Computed values

compound  space group  case  theory  remark  result
C₂H₄ adsorbed on fluorinated bixbyite Y₂O₃(111) with 3.1 bridging F per nm²  -  associative (non-dissociative) adsorption at 0.52 nm⁻²  HSE06-D3//r2SCAN+rVV10  not checked against measurements  adsorption energy (negative if bound) -0.63 eV
(110)-oriented silicon in which every top surface atom carries one H atom  -  etch step (*Si)(*SiH)SiBr2 + Br2(g) → (*Si)SiBr3 + *SiHBr (Br2 breaking the Si-Si chain bond; once the site has reacted with 1 HBr), A_cell = 1.25 nm²  r2SCAN+rVV10  its k-points omit Γ, so the gap may be too wide  highest occupied level of the slab (before the step, relative to vacuum) -5.57 eV; lowest unoccupied level of the slab (before the step, relative to vacuum) -3.58 eV
Ga-Zn-O in the amorphous phase (Ga:Zn at. ratio 1:2)  -  Zn atom (neighbours O at 1.94, 1.97, 1.99 and 2.02 Å; nearest metal Zn at 2.72 Å; 4.17 Å from the defect) at an O vacancy with one H 2.1 Å away (charge 0; as H on metal; the missing O was bonded to 1 Ga and 3 Zn; the metals nearest to the vacant site are Ga at 1.7 Å, Zn at 2.1 Å, Zn at 2.4 Å, Zn at 2.4 Å and Zn at 3.3 Å)  DFT-r2SCAN  a learned potential made the glass; it may ionize in a larger cell; this form is never the stable one in HSE06  net s spin on the atom (in its PAW sphere) 0.006 electrons; net p spin on the atom (in its PAW sphere) 0.004 electrons; net d spin on the atom (in its PAW sphere) 0.001 electrons
ordered Hf₀.₅Zr₀.₅O₂  P1̄, no. 2  Fe_Zr, alloy with ordered site occupancies  r2SCAN with HSE06 band edges  such peaks were too low in GaN; this method missed its lab check on levels  emission peak if radiative (hole capture at charge -2) 2.95 eV
solid Y(thd)3(C7H10N2) (C7H10N2 has SMILES CN(C)c1ccncc1)  -  molecular crystal in P21, 2 formula units in the primitive cell, hypothetical structure modelled on the Tb analogue  rev-vdW-DF2  -  mean Y-O bond length 2.288 Å; mean Y-N bond length 2.503 Å; shortest intermolecular C-H contact 2.69 Å; shortest intermolecular H-H contact 2.13 Å; shortest intermolecular C-C contact 3.39 Å; shortest intermolecular Y-C contact 4.26 Å
Al(CH3)2ClF adsorbed on Al/Ru-terminated RuAl(110)  -  -  rev-vdW-DF2  an adsorbate has partly split  shortest bond from adsorbate F to surface Al 2.00 Å; longest Al-C bond length within the adsorbate 2.38 Å; C-H bond length within the adsorbate 1.19 Å; Al-Cl bond length within the adsorbate 2.83 Å; Al-F bond length within the adsorbate 1.81 Å
In-Zn-O in the amorphous phase (In:Zn at. ratio 1:3)  -  In atom (bonded to 5 O; 2.62 Å from the defect) at interstitial H (charge +1; as a hydroxyl; nearest metals Zn at 2.4 Å, Zn at 2.4 Å, Zn at 2.6 Å, Zn at 2.6 Å and In at 2.6 Å)  HSE06 on r2SCAN geometries  such values missed their lab check, which had only other elements; a learned potential made the glass  quadrupole coupling C_Q of ¹¹⁵In 215 MHz
α-cristobalite SiO₂(101) with 4.9 single Si-OH groups per nm²  -  reaction O-Zr(NMe2)3* + NH2 → O-Zr(NMe2)2(NMeCH2)* + NH3 (hydrogen abstraction by a radical; following O-H* + Zr(NMe2)4 → O-Zr(NMe2)3* + HNMe2; the grafted Zr is bonded to one O and one OH of the surface), in-plane supercell area 1.63 nm²  r2SCAN+rVV10  the starting surface has a lower form  Bader charge of the reacting C atom at the transition state 0.35 e; Bader charge of the reacting H atom at the transition state 0.14 e; Bader charge of the reacting N atom at the transition state -0.82 e
a 6-atom Ta cluster on Pt(111)  -  lowest form found, unreacted with the surface  r2SCAN+rVV10  this method missed its lab check; a larger cell may hold a lower, longer shape; rests on an intact structure that is metastable against reacting with the surface; the program warned about an electronic state  binding energy per atom against isolated adatoms (positive if bound) -0.48 eV; energy to detach one atom as an isolated adatom -0.46 eV; energy per atom relative to the bulk metal 0.47 eV; binding energy per atom against free atoms (positive if bound) 7.84 eV; energy to split into adsorbed clusters of 4 and 2 atoms 0.13 eV; energy to split into adsorbed clusters of 3 and 3 atoms 0.37 eV
gaseous Co(O)H2  -  name: dihydridooxocobalt  binary-encounter-Bethe (BEB) theory on G0W0 levels//ωB97X-D3(BJ)  not checked against measurements; a species has a lower, rearranged form  electron-impact ionization rate coefficient (Maxwellian electrons, kT = 2 eV) 1.1e-16 m³/s; electron-impact ionization rate coefficient (Maxwellian electrons, kT = 3 eV) 9.8e-16 m³/s; electron-impact ionization rate coefficient (Maxwellian electrons, kT = 5 eV) 6.8e-15 m³/s; electron-impact ionization rate coefficient (Maxwellian electrons, kT = 10 eV) 3.6e-14 m³/s
Si3Ge (P-4m2) with Al on 0.521% of the Si sites (1.9×10²⁰ cm⁻³)  -  ordered alloy, periodic array of neutral dopants, site beside 2 Si and 2 Ge, at the undoped r2SCAN lattice, site symmetry mm2, no spin-orbit coupling  DFT-r2SCAN  not checked against measurements; another form is close in energy, and other methods may prefer it  energy of the conduction valley at 0.33 of the way from Γ to Z relative to the band edge (undoped host) 0.189 eV; change on doping in the energy of the conduction valley at 0.33 of the way from Γ to Z relative to the band edge 0.002 eV
gas-phase abstraction W((CH3)3CN)2(N(CH3)2)2 + OH → W(CH3C(CH2)(CH3)N)((CH3)3CN)(N(CH3)2)2 + H2O  -  -  transition-state theory with Eckart tunneling on PW6B95-D3(BJ)//ωB97X-D3(BJ)  not checked against measurements; overstated, as the saddle lies below the reactants  log10 of the rate constant in cm³ molecule⁻¹ s⁻¹ (100 °C, high-pressure limit) -11.1; log10 of the rate constant in cm³ molecule⁻¹ s⁻¹ (200 °C, high-pressure limit) -11.6; log10 of the rate constant in cm³ molecule⁻¹ s⁻¹ (300 °C, high-pressure limit) -11.9; log10 of the rate constant in cm³ molecule⁻¹ s⁻¹ (400 °C, high-pressure limit) -12.0
elementary step CH₃CH₂I* → C₂H₅* + I* on Cl-covered Mo(110) with 8.9 preadsorbed Cl atoms per nm²  -  slab cell with a surface area of 1.12 nm²  optB88-vdW//rev-vdW-DF2  the same calculation in rev-vdW-DF2 missed its lab check on clean surfaces' barriers; the barrier may be too high, as the path starts above the reactants' lowest state; the saddle is mainly another motion than the bond's breaking  activation barrier from the adsorbed reactant 1.63 eV; energy of the transition state relative to the gas-phase reactant 1.20 eV
gaseous Cu(NH2)(acac)  -  name: (acetylacetonato)(amido)copper  binary-encounter-Bethe (BEB) theory on G0W0 levels//ωB97X-D3(BJ)  not checked against measurements  peak total electron-impact ionization cross section 21.6 Å²; electron energy at the peak of the ionization cross section 89 eV
third transition state for Si–N bond cleavage by aqueous HF in the silicon nitride cluster model Si(NH₂)₂(OH)-NHSiH₃  -  4 further explicit waters, etchant at 1 mol/L, associative path; at this point: 2 H transfers  B3LYP-D4/C-PCM  -  Si-N distance (bond to the leaving group) 1.962 Å; magnitude of the imaginary frequency 804 cm-1
IGZO  P2/m, no. 10  Os_Ga, Ga and Zn ordered in rows, charge 0, spin 3/2, about Cs symmetry, nucleus: Zn with 4 O at 1.96 to 2.01 Å, 3.54 Å from the atom with the most spin, mean of 2 alike  r2SCAN on HSE06 geometries  the isotropic part lacks core polarization  isotropic ⁶⁷Zn hyperfine coupling a 4.99 MHz; axial ⁶⁷Zn hyperfine coupling b (A∥ = a + 2b) 0.31 MHz
unmodified GaN (101̄0) surface  -  ordered monolayer of the amine C6H7N (R-NH2 → RNH2*, R = phenyl), Γ = 2.43 molecules nm⁻², 2/cell  rev-vdW-DF2  this kind of calculation missed its lab check; such tilts were far too large; protons moved, so the layer isn't quite the equation's product  mean tilt of the tails from the surface normal 65.5 degrees
3C-silicon carbide  F4̄3m, no. 216  Fe_C, charge state +3, 3 unpaired electrons, off-site Fe resembling a vacancy-interstitial pair, free-carrier scattering neglected, defect concentration 1 × 10²⁰ cm⁻³  PBEsol (partly with r2SCAN force constants) + T-matrix and Boltzmann transport  the same calculation in r2SCAN missed its lab check on dopants that give free carriers; the defect's scattering is probably a little low; leaves out scattering by the defect's spin or reorientation; may not be converged in the phonon mesh; from a small supercell, whose images affect the defect strongly  reduction of the lattice thermal conductivity at 300 K 67 %; added thermal resistivity at 300 K 4.2 m K/kW
β-Ga₂O₃ (010) surface without adsorbates  -  O atom (bonded to H and C, and to Ga of the surface; donating an H bond to O) of intact adsorbed iPrOH, adsorbed at a surface density of 0.73 × 10¹⁴ per cm²  r2SCAN on r2SCAN+rVV10 geometries  the surface is metastable, as it has a lower form  Bader charge of O (ground state) -1.22 e; Bader charge of O (with the core hole, counting its charge) -0.74 e; adsorbate's gain of Bader electrons with the core hole (which overstates the charge transfer) 0.23
hydroxylated monoclinic HfO2(-111), with 2.3 terminal OH and 2.3 bridging OH per nm²  -  reaction O-Ta(NMe2)4* + H2O → O-Ta(NMe2)3(OH)* + HNMe2 (co-reactant's ligand exchange; following O-H* + Ta(NMe2)5 → O-Ta(NMe2)4* + HNMe2; the grafted Ta is bonded to one O and one OH of the surface), 1.31 nm² cell  HSE06-D3(BJ)//r2SCAN+rVV10  not checked against measurements; includes a rearrangement after desorption  desorption energy of the gaseous product -0.89 eV
bare (100) facet of MgO  -  ligand transfer O* + NbCl5 → O-NbCl4* + Cl*, which hands Cl to a top Mg atom (originally bonded to 5 O), 1.41 nm² slab cell  r2SCAN+rVV10  the ligand ends on another atom  Cl-Mg distance in the product between the atoms that were meant to bond 3.90 Å; length of the new Nb-O bond in the product 1.81 Å
Ru(PhEt)(chd) adsorbed on Ru(10-15) precovered with 1.2 PhEt per nm²  -  1.69 nm² cell, PhEt: ethylbenzene, chd: 1,3-cyclohexadiene  r2SCAN+rVV10//rev-vdW-DF2  the same calculation in rev-vdW-DF2 missed its lab check on clean surfaces; an adsorbate's ring lies on the surface, and has nearly left its metal; a bond is so stretched that an adsorbate may be little more than its pieces; an adsorbed state may be short-lived  change in adsorption energy from the clean surface (positive if weaker) 0.36 eV
β-Si3N4(0001) with 6.0 NH2 and 6.0 NH per nm²  -  Si atom (in Cl4H3N2Si2; bonded to 3 Cl and Si) of the adsorbed product of the step N-Si(SiCl3)Cl2* + N2H4 → N-Si(SiCl3)Cl(NHNH2)* + HCl (earlier: Si2Cl6 binds at N-H and loses Cl as HCl; SiCl3 = trichlorosilyl), coverage 0.67 per nm²  PBEsol ΔSCF on r2SCAN+rVV10 geometries  its lab check passed, but had no case like this; the product may have lower forms  core-level Si 2p3/2 binding energy (from the vacuum level of the adsorbate-free surface, calibrated to one measured line) 107.10 eV; core-level Si 2p3/2 binding-energy shift (relative to the substrate's own line) 2.55 eV
SiO₂ on Si₀.₅Ge₀.₅(001) pseudomorphic to Si  -  Si dangling bond (backed by two Si and one Ge, a model of the Pb1 centre) near the interface, 1.0 Å into the Si0.5Ge0.5 from interface 1, total charge 0, reaction: Si-H → H in one of that atom's back bonds  r2SCAN + harmonic transition-state theory  one path at one site in one model; only H's modes are counted, with one too many at the saddle; no tunnelling; the same calculation in HSE06 missed its lab check  kinetic isotope effect on the forward rate, hydrogen over deuterium (at 125 °C) 1.2; kinetic isotope effect on the forward rate, hydrogen over deuterium (at 400 °C) 1.1
aluminum nitride  -  Ga_Al-V_N associate, net charge +3 e  DFT-r2SCAN  such values missed their lab check  initial-state N 1s binding-energy shift from the perfect crystal (mean over 2 atoms 2.3 Å from the defect's centre, the lower in value of 2 sorts there) 1.97 eV; initial-state N 1s binding-energy shift from the perfect crystal (one atom 2.3 Å from the defect's centre, the higher in value of 2 sorts there) 2.06 eV; initial-state N 1s binding-energy shift from the perfect crystal (mean over 2 atoms 3.3 Å from the defect's centre) 1.77 eV; initial-state N 1s binding-energy shift from the perfect crystal (mean over 2 atoms 3.8 Å from the defect's centre) 1.42 eV; initial-state N 1s binding-energy shift from the perfect crystal (one atom 5.3 Å from the defect's centre) 1.86 eV
clean m-ZrO₂(1̄11)  -  I atom (bonded to 2 Zr of the surface) of reacted TiI4 (split into I3Ti (on O and Zr) and I (on Zr)), adsorbed at a surface density of 0.75 × 10¹⁴ per cm²  PBEsol ΔSCF on r2SCAN+rVV10 geometries  not checked against measurements; other products may be lower  core-level I 3d5/2 binding-energy shift (relative to I bonded to Ti in gaseous titanium tetraiodide) -2.20 eV
free-standing (110)-cut membrane of rutile-structured GeO₂ (P42/mnm) comprising 4 cationic layers  -  2×1 cell, 3 O replaced by 2 N, done 1 times on each face per 36 Å²  PBEsol on r2SCAN+rVV10 geometries  not checked against measurements  surface energy (mean of both faces, relative to the crystal and free NH3 and H2O at 0 K) 2.3 J/m2; energy relative to the bulk rutile (P42/mnm) phase and free NH3 and H2O at 0 K 645.7 meV per cation; energy change from the bare film (per 3 O replaced by 2 N, taking up NH3 and giving off H2O, negative if favorable) 2.932 eV; magnitude of the difference between its faces' vacuum levels 0.01 eV
wet-etch step in which aqueous HF₂⁻ breaks the Si-O bond of the SiO₂ cluster model Si(OH)₃-OSi(OSiH₃)₃  -  3 additional explicit H₂O, etchant at 1 mol L⁻¹, associative reaction path  LC-ωPBE-D3(BJ)/SMD//B3LYP-D4  this method missed its lab check; in ωB97M-V/SMD it lies below a neighboring minimum, so is no barrier from that side  Gibbs energy of the second transition state relative to the separated reactants (H transfer, 25 °C) 31.7 kJ/mol
reaction [TeO(OH)₂(H₂O)] + C₂H₅NO₂ ⇌ [TeO(C₂H₅NO₂)(OH)₂] + H₂O in aqueous solution  -  ligand, in any protonation state: glycinate  LC-ωPBE-D3(BJ)/SMD//B3LYP-D4 with no outer waters  not checked against measurements, and ωB97M-V/SMD's mean absolute error on binding constants is 9.3 log units  log10 of the equilibrium constant at 25 °C 2.5
bixbyite indium(III) oxide  -  Ga_In-V_In associate, on In bonded to 6 O at 2.19 Å on average and In bonded to 6 O at 2.19 Å on average, magnetization 0 μB per cell at charge -1 and 1 μB per cell at charge -2, not the lowest-energy form at charge -1  DFT-HSE06  a lower electronic state was found; one charge is never the lowest (negative U); such values missed their lab check  relaxation energy (charge -1, from the geometry of charge -2) 2.66 eV
initially bare Si-Co-Si-trilayer-terminated CoSi₂(111) after adsorption of 3.6 Br per nm²  -  removal of one surface atom as Co(g), 1.10 nm² slab cell  r2SCAN+rVV10  not checked against measurements; an upper bound  removal energy (at the easiest site found, with any ligands taken from the surface) 6.13 eV
reaction Al(CH3CH(CH2)CH3)2(dmap)* → Al(CH3CH(CH2)CH3)(dmap)* + CH3CH(CH2)CH3* on Al/Cu-terminated θ-CuAl2(101)  -  dmap: 1-dimethylamino-2-propoxide  harmonic transition-state theory on optB88-vdW//rev-vdW-DF2  the same calculation in rev-vdW-DF2 missed its lab check on barriers  log10 of the forward rate constant in s⁻¹ (200 °C) 2.2; log10 of the forward rate constant in s⁻¹ (300 °C) 3.9; log10 of the forward rate constant in s⁻¹ (400 °C) 5.2; log10 of the backward rate constant in s⁻¹ (300 °C, per site at unit coverages) 0.7; log10 of the reaction probability per collision from the gas (300 °C) 0.0